- reaction MoH2Cp2* → MoH2(cyclo[CCHCHCHCH])(Cp)* + H* on Si-terminated tetragonal MoSi2(112) precovered with 15.7 Si per nm², supercell area of 1.65 nm²: harmonic transition-state theory on optB88-vdW//rev-vdW-DF2 (remark: the same calculation in rev-vdW-DF2 missed its lab check on clean surfaces' barriers; the surface itself rearranges; the layer rearranges into a lower form than its reference; an adsorbed state may be short-lived; the barrier may be far too high, as the path may not begin at the reactant's lowest pose; the search may have missed a lower arrangement of the layer; the layer is metastable; may be too fast, as any rise to the separated fragments isn't counted) log10 of the forward rate constant in s⁻¹ at 200 °C -11.8, log10 of the forward rate constant in s⁻¹ at 300 °C -7.4, log10 of the forward rate constant in s⁻¹ at 400 °C -4.2
- reduced-density amorphous InGaZnO4 (ρ = 5.53 g cm⁻³), O atom (of a hydroxyl; neighbours Ga at 1.88 Å (which has 4 O), In at 2.18 Å (5 O); H at 0.988 Å; 0.99 Å from the defect) at interstitial H (charge +1; as a hydroxyl; nearest metals Ga at 2.3 Å, In at 2.8 Å, In at 2.9 Å, In at 3.2 Å and In at 3.3 Å): LAK on r²SCAN geometries (remark: such values missed their lab check; a learned potential made the glass) ¹⁷O quadrupole coupling C_Q (eQV_zz/h) 7.03 MHz, asymmetry ηQ of the quadrupole coupling tensor 0.55
- gaseous AlH(OMe), name: hydrido(methoxo)aluminium: binary-encounter-Bethe (BEB) theory on Hartree-Fock orbitals with an ωB97M-V threshold (remark: not checked against measurements) peak electron-impact total ionization cross section (TICS) 7.89 Å², electron energy at the ionization cross section maximum 69 eV
- gas-phase dissociative ionization e⁻ + GaCl2(NHtBu) → GaCl2⁺ + NHtBu + 2 e⁻: PBE0-D3(BJ)//ωB97X-D3(BJ) (remark: not checked against measurements) thermodynamic energy threshold E_thr at 0 K 11.49 eV
- amorphous HfO2 with 6.7 OH per nm², reaction O-H* + HfCl4 → O-HfCl3* + HCl at a full inhibitor layer of ethanol (bound by EtOH + OH* → C2H5O* + H2O; 5.9 per nm²), less one molecule per cell,, 1.19 nm² cell: HSE06-D3(BJ)//r²SCAN+rVV10 (remark: not checked against measurements; one patch of a glass that a learned potential made) TS energy relative to separated reactants 0.25 eV, activation barrier from the adsorbed state 1.07 eV, change in transition-state energy due to the inhibitor (inhibited − uninhibited, most favorable site on each) 2.02 eV, reaction energy to the adsorbed products, relative to the separated reactants 0.19 eV, ΔE_rxn (separated reactants → separated products) 0.34 eV
- F⁻-mediated splitting of Ga(OH)2(H2O)-OGa(OH)2(H2O) (Ga2O3 model cluster) at its Ga–O bond under aqueous conditions, with 3 extra explicit water molecules and 1 M etchant, route where the new group first attaches to the metal: ωB97M-V/C-PCM//B3LYP-D4 (remark: this method missed its lab check; the change with temperature is unreliable; the metal has fewer neighbors than in many solids, so may react far more easily than its film; the metal may hold too few waters; ωB97M-V's barriers on metals are below measured ones; forms with a further bridge, which can be much lower, were left out) base-10 logarithm of the per-bond Eyring rate in s⁻¹ at 80 °C and an etchant concentration of 1 mol L⁻¹ 9.1
- dissociative ionization of gaseous SiClBr2I into SiClBr2 + I⁺ + 2 e⁻ by electron impact: B2GP-PLYP-D3(BJ)//ωB97X-D3(BJ) (remark: not checked against measurements) thermodynamic energy threshold E_thr at 0 K 13.26 eV
- the gas-phase reaction SnH3Et → SnH2Et + H: ωB97M(2)//PBE0-D3(BJ) ΔH_diss(298 K) of the bond 319.6 kJ/mol
- wurtzite ZnO (space group P63mc), Rh on Zn's site: r2SCAN Bader charge on Rh for defect charge state q = +3 1.67 e, Bader charge on Rh for defect charge state q = +2 1.51 e, Bader charge on Rh for defect charge state q = 0 0.99 e
- gas-phase reaction Ca(NMe2)2 → CaH(NMe2) + MeN=CH2: ωB97M-V//PBE0-D3(BJ) (remark: not checked against measurements; the saddle lies below the separated products) ΔH‡_298K for a single step 88.5 kJ/mol, activation Gibbs energy ΔG‡ at 298 K and 1 bar for a single step 86 kJ/mol, activation Gibbs energy ΔG‡ at 500 K and 1 bar for a single step 85 kJ/mol, activation Gibbs energy ΔG‡ at 700 K and 1 bar for a single step 83 kJ/mol
- gaseous Sn(O)H, name: hydridooxotin: ωB97X-D3(BJ) Sn–O distance 1.939 Å, Sn–H distance 1.767 Å, angle between the Sn–H and Sn–O bonds 92 degrees
- an isolated pair of neutral Br and I atoms, lowest electronic state found, spin-unrestricted: scalar-relativistic Hartree-Fock (remark: unlike r2SCAN's) twice the total spin projection (2S_z) at 0.7 Å 4
- a 4-atom Mo cluster on bare cubic TaN(100), distorted, lowest form found, unreacted with the surface: RPBE (remark: the same calculation in r2SCAN+rVV10 missed its lab check; rests on an intact structure that is metastable against reacting with the surface; a soft, vacancy-free slab, unlike the real crystal) cluster binding energy per atom vs. separated adatoms on the surface (positive = bound) 1.36 eV, energy required to detach a single atom from the cluster onto the bare surface as an isolated adatom 2.43 eV, energy per metal atom referenced to the bulk phase of the metal 1.68 eV, per-atom atomisation energy of the adsorbed cluster into gas-phase atoms, leaving the clean slab 3.97 eV, fragmentation energy, N → 2 + 2 atoms, both fragments adsorbed 2.50 eV
- diamond (C), substitutional Gd atom (Gd_C), 1E20 defects/cc, defect charge -1, free-carrier scattering off: HSE06 (partly with r²SCAN force constants) + T-matrix and Boltzmann transport (remark: the same calculation in r2SCAN missed its lab check on dopants that give free carriers; from a small supercell, whose images affect the defect strongly) mean phonon-defect scattering rate τ⁻¹ at 4 THz from the mass perturbation VM alone 14 ns⁻¹, mean phonon-defect scattering rate τ⁻¹ at 6 THz from the mass perturbation VM alone 570 ns⁻¹, mean phonon-defect scattering rate τ⁻¹ at 8 THz from the mass perturbation VM alone 440 ns⁻¹, mean phonon-defect scattering rate τ⁻¹ at 12 THz from the mass perturbation VM alone 86 ns⁻¹, mean phonon-defect scattering rate τ⁻¹ at 16 THz from the mass perturbation VM alone 57 ns⁻¹, mean phonon-defect scattering rate τ⁻¹ at 24 THz from the mass perturbation VM alone 75 ns⁻¹
- hydroxyl-covered (0001) face of alpha-Al2O3 bearing 15.3 bridged OH groups per square nanometre, S atom (bonded to O of the surface; accepting 2 H bonds from O) of adsorbed atomic S, 0.73 nm⁻² coverage: PBEsol ΔSCF on r²SCAN+rVV10 geometries (remark: not checked against measurements; less sure, as electrons probably drifted into a level that the hole pulls down) S 2p3/2 chemical shift referenced to the sulfur atom bonded to 2 H in the free H2S molecule -3.93 eV
- gas-phase reaction Mg(OiPr)2 + H2O → Mg(OH)(OiPr) + iPrOH: ωB97M-V//PBE0-D3(BJ) (remark: not checked against measurements; the saddle lies below the separated products; the reactants first form a complex; the barrier from the reactants' complex may be much higher) single-step enthalpy of the transition state relative to separated reactants at 298 K -80.6 kJ/mol, Δ‡G (one step, 298 K, 1 bar, from separated reactants) -35 kJ/mol, Δ‡G (one step, 500 K, 1 bar, from separated reactants) -4 kJ/mol, Δ‡G (one step, 700 K, 1 bar, from separated reactants) 27 kJ/mol
- (2×1) reconstruction of clean Si(001), band of the scissor of SiH2 bonded to Cl and Si (one mode per cell) at the reacting site after the step SiH3Cl(g) → SiH2Cl* + H* (at the two atoms of one dimer (bare Si and bare Si)), 2.4 nm² surface cell: PBEsol (remark: not checked against measurements; the product may have lower forms; rough, from few k-points) infrared band strength per cell, summed over the two in-plane axes 120 km/mol
- interstitial H near the interface of Si4O5N2 on Si(001), 0.9 Å into the Si from interface 1, bonded to 1 N at charge +1, bonded to 1 Si at charge -1, Fermi level at the VBM of Si, against H2 molecules: HSE06 (remark: one site in one model; its depth differs with its charge; not checked against measurements) E_form(q = +1) -0.25 eV
- gaseous BH2Ph, name: phenylborane: ωB97X-D3(BJ) E_ZPE 3.070 eV
- the reaction Mo(NH3)F6* → Mo(NH2)F6* + H* on Mo/N-terminated β-Mo2N(001): RPBE//rev-vdW-DF2 (remark: this method puts whole depositions too far uphill) energy of reaction with all species adsorbed separately 0.46 eV
- amorphous In-Zn-O with In:Zn = 1:2, Zn atom (bonded to 4 O; 3.46 Å from the defect) at an O vacancy holding one H (charge +1; as H on metal; the missing O was bonded to 2 In and 2 Zn; nearest metals Zn at 1.9 Å, In at 2.1 Å, In at 2.3 Å, Zn at 2.9 Å and Zn at 3.5 Å): r2SCAN (remark: not checked against measurements; a learned potential made the glass; without the cell's charged background, about 0.2 eV higher per unit of positive charge; with the core hole its sign may differ) initial-state contribution to the Zn 1s binding energy shift from the average over Zn atoms in the defect-free film 0.22 eV, initial-state contribution to the Zn 1s binding energy shift, referenced to the same atom with no defect present 0.07 eV
- gas-phase ion-pair formation e⁻ + GaMe2(hfac) → GaMe2⁺ + hfac⁻ + e⁻, hfac: hexafluoroacetylacetonato: PBE0-D3(BJ)//ωB97X-D3(BJ) (remark: not checked against measurements) thermodynamic energy threshold E_thr at 0 K 6.73 eV
- In-Ga-Zn oxide (amorphous, 1:1:2 metal atomic ratio), Ga atom (bonded to 4 O and 1 H; to 5 O without the defect; 1.82 Å from the defect) at an O vacancy holding one H (charge +1; as H on metal; the missing O was bonded to 2 Ga and 1 Zn; nearest metals Ga at 1.7 Å, Ga at 1.9 Å, Zn at 2.0 Å, In at 3.2 Å and Zn at 3.4 Å): r2SCAN (remark: not checked against measurements; a learned potential made the glass; without the cell's charged background, about 0.2 eV higher per unit of positive charge; with the core hole its sign may differ) initial-state contribution to the Ga 1s binding energy shift from the average over Ga atoms in the defect-free film 0.84 eV, initial-state contribution to the Ga 1s binding energy shift, referenced to the same atom with no defect present 1.05 eV
- amorphous SiO2 surface with an OH density of 4.1 nm⁻², inhibitor layer of butyl(dimethylamino)dimethylsilane (bound by SiMe2(nBu)(NMe2) + H* → SiC6H15* + C2H7N), surface cell area 1.45 nm²: rev-vdW-DF2//r²SCAN+rVV10 (remark: r2SCAN+rVV10 missed its lab check on layers' densities and losses; one patch of a glass that a learned potential made; the slab has a lower form) stepwise reaction energy per added molecule for a coverage increase from 0 to 0.7 molecules/nm² -1.19 eV, stepwise reaction energy per added molecule for a coverage increase from 0.7 to 1.4 molecules/nm² -1.04 eV, stepwise reaction energy per added molecule for a coverage increase from 1.4 to 2.1 molecules/nm² -1.12 eV, stepwise reaction energy per added molecule for a coverage increase from 2.1 to 2.8 molecules/nm² -0.56 eV